Calculated properties

Li3OCl in Pm-3m (+0.75% biaxial strain in the (111) plane) was studied in DFT (PBE), where its average volume per atom equals 12.1 Å3/atom. α-Co in P6$_3$/mmc, no. 194 (+2% uniaxial strain along [0001], other dimensions held) was studied in DFT (PBEsol), where its magnetization M equals 1.59 μB per atom. In experiments on unstrained Co (P63/mmc), the saturation moment per atom is 1.72 μB (from saturation magnetisation). Within BLYP, Cl2 Cu1 F1 V1 in C2/m, no. 12 (at 6 GPa) is found to have an average volume per atom of 17.2 Å3/atom. Within DFT (PBEsol), GaAlAs2 in R3m (on the lattice of GaAlP2) is found to have a calculated lowest direct band-gap energy E$_{dir}$ of 1.461 eV. Ba$_2$FeNbO$_6$ (barium iron niobium oxide) in P4/mmm, no. 123 (spins alternating (001) planes) was studied in r2SCAN meta-GGA, where its magnetization M equals 0.00 μB per atom. Within r2SCAN meta-GGA, TaMnB$_2$ (tantalum manganese boride) in Amm2, no. 38 (+0.75% biaxial strain in the (010) plane) is found to have a magnetization M of 0.56 μB per atom. C3 Si5 in P$\bar{4}$3m, no. 215 was studied in Tersoff (force field), where its average volume per atom equals 12.5 Å3/atom. MgSO4 in Cmcm (-1.5% biaxial strain in the (001) plane) was studied in DFT (PBEsol), where its calculated lowest direct band-gap energy E$_{dir}$ equals 5.782 eV. Within GW (G0W0@PBE), zinc-blende ZnO is found to have a calculated VBM–CBM gap of 1.78 eV. As measured, it has a band gap of 3.27 eV (zinc blende). Within WC, RuCoPdNi in Pmmm is found to have a magnetization M of 0.92 μB per atom. Within revPBE, Al2 As1 Sb1 in P$\bar{4}$m2, no. 115 is found to have a calculated lowest direct band-gap energy E$_{dir}$ of 0.790 eV. Within r2SCAN meta-GGA, Cu$_4$Cr$_3$NiO$_8$ (copper chromium nickel oxide) in C2/m, no. 12 is found to have a maximum spin magnetic moment on a single atom of 2.900 μ_B. K$_2$CuBiBr$_6$ (potassium copper bismuth bromide) in Fm$\bar{3}$m, no. 225 was studied in GLLB-SC, where its direction-averaged hole mass m$_h$ (harmonic mean) equals 0.472 m₀. Within DFT (PBEsol), half-Heusler TiCoAs (+1.5% shear strain between [001] and [110]) is found to have a ⟨d$_{NN}$⟩ of 2.384 angstrom, a shortest Ti–neighbor distance in the first coordination shell of 2.383 angstrom and a longest Ti–neighbour distance in the first coordination sphere of 2.413 angstrom. Within optB88-vdW, the Fe-Ni-Zn compound FeNi$_2$Zn in Pmmm, no. 47 is found to have a DOS within ~0.2 eV of E$_F$ of 0.679 states/eV per atom, a mean Fermi speed of 3.600 10⁵ m/s, a spin polarization P close to the Fermi level of -53.15 % and a maximum spin magnetic moment on a single atom of 2.670 μ_B. Pb$_2$TiHfO$_6$ (lead titanium hafnium oxide) in Amm2, no. 38 (at 3 GPa) was studied in DFT (PBEsol) (remark: doubtful), where its conduction-band effective mass equals 0.96 m₀.